Simulation summary

When an O vacancy with added 2 F near the interface of Al2O3 on Al0.25Ga0.75N(0001) (1.1 Å from the N-face Al$_{0.25}$Ga$_{0.75}$N (000$\bar{1}$) interface (interface 2) into the amorphous Al$_2$O$_3$) is calculated with r²SCAN (remark: one site in one model; shallow levels aren't counted), the charge state stable throughout the band gap of Al$_{0.25}$Ga$_{0.75}$N is 0.00 e.